Crystal & Symmetry & System & Functional & Remark & Result \\
\hline
SrBi2S4 & R-3m, rhombohedral & - & rVV10 & - & average volume per atom 27.2 Å³/atom \\
alpha-TiAu & - & uniaxial strain ε = +1.6% along [001] & HSE06 hybrid DFT & - & frequency of the lowest Γ-point optical mode (negative values denote imaginary frequencies) 103.6 cm-1 \\
NaSnCl3 & R3c, rhombohedral & - & GGA-PBEsol & - & incompressibility 15 GPa \\
HgZn4Te5 & I-4m2, tetragonal & at 4 GPa & Stillinger-Weber (force field) & - & frequency of the lowest Γ-point optical mode (negative values denote imaginary frequencies) 41.05 cm-1 \\
CoNiIr4 & P4/mmm & - & GGA-PBEsol & - & average volume per atom 12.9 Å³/atom \\
Sn3Si2C3 & Fmm2, orthorhombic & - & GGA-PBEsol & without LO-TO splitting & highest Γ-point phonon frequency 861 cm-1 \\
CdZn4SeTe4 & R3m, rhombohedral & +1.2% (10-10) biaxial strain & Stillinger-Weber (force field) & - & strain energy per atom 2.188 meV/atom; half-trace of the in-plane stress tensor (compression negative) 1.031 GPa \\
Ta2W2Cu & I4/mmm, tetragonal & - & GGA-PBEsol & - & frequency of the lowest Γ-point optical mode (negative values denote imaginary frequencies) 100.9 cm-1; phonon resistivity ρph perpendicular to c at T = 300 K 25.18 micro-ohm cm; phonon-induced electrical resistivity in the c direction at 300 K 39.86 micro-ohm cm; λep 0.507; mean free path of electrons at 300 K 5.791 nm \\